First-principles data

free-standing (111) slab of polar orthorhombic (Pca21) HfO₂ with 8 cation layers, polar axis c, with 1 × (OH⁻ added on the positive face and H⁺ added on the negative face) per 45 Å² cell by r2SCAN+rVV10 (remark: not checked against measurements) -> mean Bader charge of the cations in cation layer 7 from the face the polarization points toward 2.67 e, mean Bader charge of the cations in cation layer 8 from the face the polarization points toward 2.64 e
a free-standing (011) film of 8 cation layers cut from polar orthorhombic (Pca21) ZrO2, polar axis c, with 1 × (Cl⁻ added on the positive face and H⁺ added on the negative face) per 38 Å² cell by r2SCAN+rVV10 (remark: not checked against measurements) -> mean Bader charge of the cations in cation layer 7 from the face the polarization points toward 2.69 e, mean Bader charge of the cations in cation layer 8 from the face the polarization points toward 2.62 e
free-standing (011) slab of polar orthorhombic (Pca21) Hf₀.₅Zr₀.₅O₂ with 12 cation layers, polar axis c, Hf and Zr in alternate planes, with 3 H2O taken up on each face and 1 × (H⁺ taken off on the positive face and H⁺ added on the negative face) per 37 Å² cell by r2SCAN+rVV10 (remark: not checked against measurements) -> mean Bader charge of the cations in cation layer 7 from the face the polarization points toward 2.67 e, mean Bader charge of the cations in cation layer 8 from the face the polarization points toward 2.67 e, mean Bader charge of the cations in cation layer 9 from the face the polarization points toward 2.67 e, mean Bader charge of the cations in cation layer 10 from the face the polarization points toward 2.67 e, mean Bader charge of the cations in cation layer 11 from the face the polarization points toward 2.68 e, mean Bader charge of the cations in cation layer 12 from the face the polarization points toward 2.66 e
freestanding corundum-type Al₂O₃ (α phase, R-3c) nanosheet with (0001) faces and a thickness of 8 cation layers, indexed on a 4.8 × 4.8 × 13.0 Å cell, with 2 HF taken up on each face per 20 Å² cell by r2SCAN+rVV10 (remark: not checked against measurements; sensitive to the arrangement of H) -> average net cation charge from Bader analysis in cation layer 7, counted from the termination with the higher vacuum level 2.52 e, average net cation charge from Bader analysis in cation layer 8, counted from the termination with the higher vacuum level 2.52 e
isolated GaN(11-20) slab of 16 cation planes built from the P6_3mc wurtzite phase, bare by r2SCAN+rVV10 (remark: not checked against measurements) -> cation Bader charge averaged over cation layer 7 on both sides (layer 1 = outermost) 1.62 e, cation Bader charge averaged over cation layer 8 on both sides (layer 1 = outermost) 1.62 e
a free-standing (0001) film of 10 cation layers cut from wurtzite (P63mc) AlN, 2×2 cell, with 3 × (OH⁻ added on the positive face and H⁺ added on the negative face) per 33 Å² cell by r2SCAN+rVV10 (remark: not checked against measurements) -> mean Bader charge of the cations in cation layer 7 from the face the polarization points toward 2.41 e, mean Bader charge of the cations in cation layer 8 from the face the polarization points toward 2.41 e, mean Bader charge of the cations in cation layer 9 from the face the polarization points toward 2.41 e, mean Bader charge of the cations in cation layer 10 from the face the polarization points toward 2.41 e
isolated MgO(210) slab of 19 cation planes built from the B1 (Fm-3m) phase, bare by r2SCAN+rVV10 (remark: not checked against measurements) -> cation Bader charge averaged over cation layer 7 on both sides (layer 1 = outermost) 1.67 e, cation Bader charge averaged over cation layer 8 on both sides (layer 1 = outermost) 1.67 e, cation Bader charge averaged over cation layer 9 on both sides (layer 1 = outermost) 1.67 e, cation Bader charge averaged over cation layer 10 on both sides (layer 1 = outermost) 1.67 e